DFT results

[DFT (r2SCAN)] oxygen-deficient ferroelectric o-phase Hf0.25Zr0.75O2 (Pca2_1), uncompensated, O-site vacancy fraction 1.56%, 0 GPa, Zr24Hf8O63 quasirandom supercell, single configuration, single domain, 1-axis on the long axis, 3-axis on the polarization vector as defined from cubic fluorite (remark: not checked against measurements): piezoelectric modulus d33 = -2.6 pm/V, piezoelectric modulus d31 = -3.2 pm/V, piezoelectric modulus d32 = -2.5 pm/V, piezoelectric modulus d15 = -3.2 pm/V, piezoelectric modulus d24 = 7.9 pm/V, d33,f piezo coefficient of a clamped thin film (c-axis direction) = -4.30 pm/V